Computed values

Formula, Space group, Case, Functional, Remark, Result
intermetallic Ni3Fe, P63/mmc, "Fe-site Al, substituted fraction x = 1/6", HSE06, -, density of states within about 0.4 eV of the Fermi energy 0.255 states/eV per atom; degree of spin polarisation around E_F -20.68 %; net spin magnetic moment per cell 28.81 μ_B; maximum local spin moment 3.463 μ_B
Nb3WS8 (niobium tungsten sulfide), Cm, -, r2SCAN+D3(BJ), -, density of states within about 0.4 eV of the Fermi energy 0.532 states/eV per atom
Co2AgS4, I41/amd, -, BEEF-vdW, -, density of states within about 0.4 eV of the Fermi energy 0.595 states/eV per atom
Au4In3Sb (gold indium antimonide), Pmm2, -, SCAN+rVV10, -, density of states within about 0.4 eV of the Fermi energy 0.323 states/eV per atom
Sr2NiSi3 (strontium nickel silicide), Pmm2, "Ni-site Co, substituted fraction x = 1/4", r2SCAN+rVV10, -, density of states within about 0.4 eV of the Fermi energy 0.415 states/eV per atom
intermetallic PtCu3Zn4, Pmma, "Zn-site Ga (site 2 of 2), substituted fraction x = 1/16", PBEsol, -, density of states within about 0.4 eV of the Fermi energy 0.297 states/eV per atom
ScMnPt2, P4/mmm, -, r2SCAN+rVV10, -, density of states within about 0.4 eV of the Fermi energy 0.326 states/eV per atom; degree of spin polarisation around E_F -62.16 %; maximum local spin moment 3.997 μ_B
Pd6TeS5, R32, -, MS-PBEl, -, density of states within about 0.4 eV of the Fermi energy 0.559 states/eV per atom
Pd3CuO6 (palladium copper oxide), Cmmm, -, r²SCAN, -, density of states within about 0.4 eV of the Fermi energy 0.317 states/eV per atom
ordered Nb0.5Ta1.5C, C2/m, -, r²SCAN, -, density of states within about 0.4 eV of the Fermi energy 0.276 states/eV per atom
Ca6Mg2O (calcium magnesium oxide), Fm-3m, "O-site P, substituted fraction x = 1/4", r²SCAN, -, density of states within about 0.4 eV of the Fermi energy 0.750 states/eV per atom
Au4In3Sb3 (gold indium antimonide), P3m1, "neutral vacant Au site (site 1 of 4), 30-atom supercell", r2SCAN-L, -, density of states within about 0.4 eV of the Fermi energy 0.384 states/eV per atom
intermetallic Mg4Sc3Ag, P4/mmm, -, MS-B86bl, -, density of states within about 0.4 eV of the Fermi energy 0.781 states/eV per atom
intermetallic MoPt4Ni3, C2/m, "Ni-site Au (next to 4 Mo and 8 Pt), substituted fraction x = 1/12", HSEsol, -, density of states within about 0.4 eV of the Fermi energy 0.367 states/eV per atom; degree of spin polarisation around E_F 5.40 %; net spin magnetic moment per cell 19.51 μ_B; maximum local spin moment 1.367 μ_B
RhPd4, R-3m, "neutral Pd vacancy (next to 9 Pd and 3 Rh), 35-atom cell", PBEsol, -, density of states within about 0.4 eV of the Fermi energy 1.636 states/eV per atom
ordered NbWS3.5Te0.5, P3m1, "W-site Ta (site 2 of 2), substituted fraction x = 1/6", rVV10, -, density of states within about 0.4 eV of the Fermi energy 0.529 states/eV per atom
intermetallic V6IrAu, Pm-3, "neutral vacant Au site, 32-atom supercell", r2SCAN+rVV10+SOC, -, density of states within about 0.4 eV of the Fermi energy 1.051 states/eV per atom
Au2AgAlTe4 (gold silver aluminum telluride), I-42m, "neutral vacant Te site, 32-atom supercell", HSE06, -, density of states within about 0.4 eV of the Fermi energy 0.390 states/eV per atom
intermetallic Mg5GaSn, P4/mmm, "Ga-site Al, substituted fraction x = 1/8", r2SCAN+SOC, doubtful, density of states within about 0.4 eV of the Fermi energy 0.252 states/eV per atom
Pt5AuZn2, Pbam, -, PBEsol, -, density of states within about 0.4 eV of the Fermi energy 0.738 states/eV per atom
Mg5MnPt6, Immm, -, r²SCAN, -, density of states within about 0.4 eV of the Fermi energy 0.230 states/eV per atom; degree of spin polarisation around E_F -3.27 %; maximum local spin moment 4.211 μ_B
Sb2AsS2, C2/m, "S-site Al (3-fold site), 5% Al-doped", HSE06+D3(BJ), -, density of states within about 0.4 eV of the Fermi energy 0.102 states/eV per atom
intermetallic Ta3Nb2Fe, Cmmm, "neutral vacant Ta site (next to 4 Fe, 4 Nb and 6 Ta), 24-atom supercell", HSE03, -, density of states within about 0.4 eV of the Fermi energy 0.976 states/eV per atom; degree of spin polarisation around E_F 2.91 %; net spin magnetic moment per cell 5.561 μ_B; maximum local spin moment 2.862 μ_B
YPdAs2 (yttrium palladium arsenide), C2/m, "Pd-site Zn, substituted fraction x = 1/8", HSE06, doubtful: the cell isn't fully relaxed, density of states within about 0.4 eV of the Fermi energy 0.416 states/eV per atom